First-principles data

| formula | case | theory | remark | result |
|---|---|---|---|---|
| reaction Mo(PhEt)* → Mo(cyclo[C(CHCH3)CHCHCHCHCH])* + H* on Mo(321) | PhEt: ethylbenzene | harmonic transition-state theory on optB88-vdW//rev-vdW-DF2 | the same calculation in rev-vdW-DF2 missed its lab check on barriers; the barrier may be too low, as DFT didn't follow the whole path | 200 °C forward rate constant, log10(k/s⁻¹) 10.7; 300 °C forward rate constant, log10(k/s⁻¹) 11.2; 400 °C forward rate constant, log10(k/s⁻¹) 11.6; log10 k_b (s⁻¹ per site, unit coverages) at 300 °C 4.9 |
| the reaction RuO2* → RuO* + O* on Ru(10-15) | - | harmonic transition-state theory on r2SCAN+rVV10//rev-vdW-DF2 | the same calculation in rev-vdW-DF2 missed its lab check on barriers | 200 °C forward rate constant, log10(k/s⁻¹) 8.8; 300 °C forward rate constant, log10(k/s⁻¹) 9.5; 400 °C forward rate constant, log10(k/s⁻¹) 9.9; log10 k_b (s⁻¹ per site, unit coverages) at 300 °C 4.1; log10 of the reactive uptake coefficient per gas-surface collision at T = 300 °C 0.0 |